Calculated properties

Crystal, Space group, Case, Theory, Result
ZnB2S4, I-4, "temperature: 300, carriers: holes, doping: 19", AMSET in r2SCAN with spin-orbit coupling, "p-type Seebeck coefficient S (10¹⁹ cm⁻³, 300 K, AMSET) 425 μV K⁻¹"
rubidium copper tantalum sulfide (Rb2CuTaS4), "Fddd, #70", "temperature: 300, bands: hse06, carriers: holes, doping: 19", "AMSET (r2SCAN's bands fitted to HSE06's, with spin-orbit coupling)", "p-type Seebeck coefficient S (10¹⁹ cm⁻³, 300 K, AMSET) 417 μV K⁻¹"
InTiSbO6, P42nm, "temperature: 300, bands: hse06, carriers: holes, doping: 19", "AMSET (r2SCAN's bands fitted to HSE06's, with spin-orbit coupling)", "p-type Seebeck coefficient S (10¹⁹ cm⁻³, 300 K, AMSET) 307 μV K⁻¹; p-type PF_max (AMSET, 300 K) 6.3 μW/(cm K²); peak p-type ZT at 300 K with an assumed lattice thermal conductivity 0.16"
CsRbPtC2, P3m1, "temperature: 300, carriers: holes, doping: 19", AMSET in r2SCAN with spin-orbit coupling, "p-type Seebeck coefficient S (10¹⁹ cm⁻³, 300 K, AMSET) 502 μV K⁻¹"
lanthanum oxytelluride (La2O2Te), "I4/mmm, #139", "temperature: 300, bands: hse06, carriers: holes, doping: 19", "AMSET (r2SCAN's bands fitted to HSE06's, with spin-orbit coupling)", "p-type Seebeck coefficient S (10¹⁹ cm⁻³, 300 K, AMSET) 241 μV K⁻¹; p-type PF_max (AMSET, 300 K) 10.2 μW/(cm K²); peak p-type ZT at 300 K with an assumed lattice thermal conductivity 0.17"
sodium tetratellurite (Na2Te4O9), "P-1, #2", -, "AMSET (r2SCAN's bands fitted to HSE06's, with spin-orbit coupling)", "p-type Seebeck coefficient S (10¹⁹ cm⁻³, 300 K, AMSET) 428 μV K⁻¹; 1/τ_POP (holes, pure crystal, 300 K) 224.3 per ps; POP share of the total hole scattering rate at 300 K (pure crystal) 70 %"
Na2ZrS3, C2/m, "temperature: 300, bands: hse06, carriers: holes, doping: 19", "AMSET (r2SCAN's bands fitted to HSE06's, with spin-orbit coupling)", "p-type Seebeck coefficient S (10¹⁹ cm⁻³, 300 K, AMSET) 297 μV K⁻¹"
Li2Zn2Se3, R-3m, "temperature: 300, bands: hse06, carriers: holes, doping: 19", "AMSET (r2SCAN's bands fitted to HSE06's, with spin-orbit coupling)", "p-type Seebeck coefficient S (10¹⁹ cm⁻³, 300 K, AMSET) 259 μV K⁻¹"
lithium silver chloride (Li4AgCl5), "I4/mmm, #139", "temperature: 300, carriers: holes, doping: 19", AMSET in r2SCAN with spin-orbit coupling, "p-type Seebeck coefficient S (10¹⁹ cm⁻³, 300 K, AMSET) 291 μV K⁻¹"
lithium zinc phosphide (Li4ZnP2), "R3m, #160", "temperature: 300, carriers: holes, doping: 19", AMSET in r2SCAN, "p-type Seebeck coefficient S (10¹⁹ cm⁻³, 300 K, AMSET) 292 μV K⁻¹"
potassium niobium sulfide (KNbS2), "P6_3/mmc, #194", "temperature: 300, bands: hse06, carriers: holes, doping: 19", "AMSET (r2SCAN's bands fitted to HSE06's, with spin-orbit coupling)", "p-type Seebeck coefficient S (10¹⁹ cm⁻³, 300 K, AMSET) 247 μV K⁻¹"
YHI2, "P6_3/mmc, #194", -, AMSET in r2SCAN with spin-orbit coupling, "p-type Seebeck coefficient S (10¹⁹ cm⁻³, 300 K, AMSET) 350 μV K⁻¹"
wurtzite beryllia, -, "temperature: 300, bands: hse06, carriers: holes, doping: 19", "AMSET (r2SCAN's bands fitted to HSE06's, with spin-orbit coupling)", "p-type Seebeck coefficient S (10¹⁹ cm⁻³, 300 K, AMSET) 447 μV K⁻¹"
paratellurite (tellurium dioxide), -, "temperature: 300, bands: hse06, carriers: holes, doping: 19", "AMSET (r2SCAN's bands fitted to HSE06's, with spin-orbit coupling)", "p-type Seebeck coefficient S (10¹⁹ cm⁻³, 300 K, AMSET) 465 μV K⁻¹"
strontium mercury oxide (SrHgO2), "R-3m, #166", "temperature: 300, bands: hse06, carriers: holes, doping: 19", "AMSET (r2SCAN's bands fitted to HSE06's, with spin-orbit coupling)", "p-type Seebeck coefficient S (10¹⁹ cm⁻³, 300 K, AMSET) 336 μV K⁻¹; p-type PF_max (AMSET, 300 K) 6.0 μW/(cm K²); peak p-type ZT at 300 K with an assumed lattice thermal conductivity 0.15"
CaLaReH6, F-43m, "temperature: 300, bands: hse06, carriers: holes, doping: 19", "AMSET without the carriers' screening of phonons (r2SCAN's bands fitted to HSE06's, with spin-orbit coupling)", "p-type Seebeck coefficient S (10¹⁹ cm⁻³, 300 K, AMSET) 394 μV K⁻¹; p-type PF_max (AMSET, 300 K) 1.9 μW/(cm K²); peak p-type ZT at 300 K with an assumed lattice thermal conductivity 0.05"
Zn2GeS4, "I-4, #82", "temperature: 300, carriers: holes, doping: 19", AMSET in r2SCAN with spin-orbit coupling, "p-type Seebeck coefficient S (10¹⁹ cm⁻³, 300 K, AMSET) 387 μV K⁻¹"
lead zirconium titanium oxide (Pb3Zr2TiO9), "P3m1, #156", -, "AMSET (r2SCAN's bands fitted to HSE06's, with spin-orbit coupling)", "p-type Seebeck coefficient S (10¹⁹ cm⁻³, 300 K, AMSET) 326 μV K⁻¹; 1/τ_POP (holes, pure crystal, 300 K) 73.5 per ps; POP share of the total hole scattering rate at 300 K (pure crystal) 61 %"